Calculated properties

* non-crystalline In-Zn oxide of metal composition In:Zn = 1:2, O atom (bonded to 2 In and 1 Zn; 2.85 Å from the defect) at an O vacancy (charge 0; the missing O was bonded to 3 In and 2 Zn; nearest metals Zn at 1.6 Å, In at 1.9 Å, In at 2.4 Å, Zn at 2.4 Å and In at 2.7 Å): r2SCAN meta-GGA (remark: such values missed their lab check; a learned potential made the glass; includes a lasting rearrangement of the glass) C_Q(¹⁷O) -3.34 MHz, EFG asymmetry parameter η 0.78
* Ru(Me-amd)2(CO)2 adsorbed on Ru(0001) precovered with 7.5 O per nm², 1.59 nm² cell, Me-amd: N,N'-dimethylacetamidinate: rev-vdW-DF2 maximum Ru-N bond length within the adsorbate 2.19 Å, maximum Ru-C bond length within the adsorbate 2.18 Å, maximum C-O bond length within the adsorbate 1.18 Å
* slab of Si(110) whose top-layer atoms are each capped with one H, etch step (*Si)(*SiH)2Si(NH2) + HCl(g) → (*Si)(*SiH)SiCl(NH2) + *SiH2 (HCl breaking the Si-Si chain bond), 1.25 nm² slab model: transition-state theory on rev-vdW-DF2//r²SCAN+rVV10 (remark: r2SCAN+rVV10 missed its lab check on barriers) common logarithm of the rate in s⁻¹ per empty site for crossing the barrier from the gas at 1 Torr and 25 °C -17.0, common logarithm of the rate in s⁻¹ per empty site for crossing the barrier from the gas at 1 Torr and 250 °C -8.5, common logarithm of the rate in s⁻¹ per empty site for crossing the barrier from the gas at 1 Torr and 600 °C -3.9, log10(k/s⁻¹) for barrier crossing from the adsorbed state at 25 °C -13.3, log10(k/s⁻¹) for barrier crossing from the adsorbed state at 250 °C -2.1, log10(k/s⁻¹) for barrier crossing from the adsorbed state at 600 °C 4.0
* α-cristobalite SiO2(101) with 4.9 single silanols per nm², band of the symmetric C-H stretch of CH3 bonded to Si (3 modes per cell) at the reacting site before the step O-SiMe3* + Sn(NMe2)4 → O-Sn(NMe2)3* + SiMe3(NMe2) (earlier: SiMe3(NMe2) binds at O-H and loses NMe2 as HNMe2), 1.6 nm² cell: r²SCAN+rVV10 (remark: such values missed their lab check in r2SCAN+rVV10) mean harmonic wavenumber weighted by IR intensity 3008 1/cm, anharmonic frequency (Morse estimate) 2882 1/cm, harmonic wavenumber after deuteration (H → D) 2162 1/cm